Simulation summary

Sc2TiRuAl2 (space group I4mm) by PBEsol -> polycrystalline P-wave velocity 6.407 km/s, v_t (polycrystal) 3.612 km/s, θ_D from elastic constants 466.7 K